## Al3Zr (space group I4/mmm), Ti on Al's site, the 4c Al site, D023 structure
RPBE results
remark: it's magnetic in only some functionals
local magnetic moment of the Ti defect atom along the cell's: 0.00 μB